We ran AM05+U on ScC₂ [C2/c, monoclinic] and found that its DOS near EF (about ±0.2 eV) is 0.262 states/eV per atom.
When NbPtNi2Al4 [R3m] is calculated with r²SCAN, the DOS near EF (about ±0.2 eV) is 0.423 states/eV per atom.
When Cu2SnAs2 [I-42d] is calculated with r²SCAN, the DOS near EF (about ±0.2 eV) is 0.063 states/eV per atom.
We ran GGA-PBEsol on Ru₂AgCu₃ [Amm2, orthorhombic] ([001] axis strained uniaxially by -1.5%) and found that its DOS near EF (about ±0.2 eV) is 1.121 states/eV per atom, its strain energy is 1.508 meV atom⁻¹ and its uniaxial stress (+ tensile, − compressive) is -2.574 GPa.
We ran HSEsol on kotulskite (PdTe) and found that its DOS near EF (about ±0.2 eV) is 0.381 states/eV per atom and its mean carrier speed at the Fermi energy is 7.474 10⁵ m/s.
We ran LAK on PdIn [Pm-3m, cubic] (under biaxial strain of -3% in the (111) plane) and found that its DOS near EF (about ±0.2 eV) is 0.317 states/eV per atom, its mean carrier speed at the Fermi energy is 11.24 10⁵ m/s, its strain energy is 19.78 meV atom⁻¹ and its avg. in-plane stress (+ = tension) is -5.407 GPa.
When Y2AuPd3 [P4mm] (+0.5% uniaxial strain along [100]) is calculated with r2SCAN+SOC (remark: doubtful), the DOS near EF (about ±0.2 eV) is 0.395 states/eV per atom.
When HfZrSnSe₆ [P3m1, trigonal] (under 1 GPa) is calculated with GGA-PBEsol, the DOS near EF (about ±0.2 eV) is 0.404 states/eV per atom.
We ran rev-vdW-DF2 on Ta2C [I4/mcm] (on the lattice of Mn2C) and found that its DOS near EF (about ±0.2 eV) is 0.253 states/eV per atom.
When Sn6NO [R-3] (on the lattice of V6NO) is calculated with HSE, the DOS near EF (about ±0.2 eV) is 0.393 states/eV per atom.
We ran vdW-DF-cx on CuMoFe₂Pt₄ [P4/mmm, tetragonal] (under biaxial strain of -0.75% in the (001) plane) and found that its DOS near EF (about ±0.2 eV) is 0.666 states/eV per atom, its near-EF spin polarization is -9.71 % and its maximum site-projected spin moment is 2.829 μ_B.
We ran DFT-LDA on Ba6MgPbO2 [Fm-3m] (-1% biaxial strain in the (001) plane) and found that its DOS near EF (about ±0.2 eV) is 0.950 states/eV per atom, its strain energy is 1.276 meV atom⁻¹ and its avg. in-plane stress (+ = tension) is -0.705 GPa.